| Formula | System | Functional | Remark | Arrhenius activation energy for molecular desorption (250 °C) [eV] | log10 of the rate constant for non-dissociative desorption in s⁻¹ at 150 °C | log10 of the rate constant for non-dissociative desorption in s⁻¹ at 250 °C | log10 of the rate constant for non-dissociative desorption in s⁻¹ at 350 °C | log10 of the rate constant for non-dissociative desorption in s⁻¹ at 450 °C |
|---|---|---|---|---|---|---|---|---|
| amorphous Si3N4 with 4.3 NH2 and 4.3 NH per nm² | tetrakis(dimethylamido)molybdenum adsorbed, 1.16 nm² cell | transition-state theory on HSE06-D3(BJ)//r2SCAN+rVV10 | not checked against measurements; one patch of a glass that a learned potential made; the reference surface relaxed to a lower form; the slab has a lower form | 0.88 | 8.0 | 10.1 | 11.4 | 12.4 |
| α-cristobalite SiO2(101) with 4.9 NH2 per nm² | HfCl4 adsorbed, 1.63 nm² cell | transition-state theory on ωB97M-V//r2SCAN+rVV10 | not checked against measurements; the slab has a lower form; the surface is metastable, as it has a lower form | 1.73 | -3.0 | 0.9 | 3.6 | 5.5 |